Computed values

1. C$_{20}$H$_{12}$F$_{2}$N$_{4}$O$_{4}$ (#15): TM (remark: doubtful) CBM effective mass 7.64 m_0
2. GeAs2O7 (P63/m), on the lattice of SiAs2O7: PBEsol CBM effective mass 0.45 m_0